First-principles data

## MnO (space group R-3m), -3% biaxial strain in the (0001) plane, other dimensions held
DFT-PBE results
net moment: 0.00 μB per atom

## WOS (space group Cmmm)
DFT-PBEsol results
density of states within about 0.2 eV of the Fermi level: 0.346 states/eV per atom